First-principles data

r²SCAN gives the (10-1) surface of LaTa3O9 (P21/m) an ionization energy of 6.99 eV.

r²SCAN gives Ba2AsCl (0001) (R-3m) an ionization energy of 3.81 eV.

r²SCAN predicts that Ba2CdTeO6 (0001) (R-3) has an ionization energy of 4.57 eV.

r²SCAN gives Ca2Y2O5 (1 1 0) (Cmce) an ionization energy of 4.94 eV.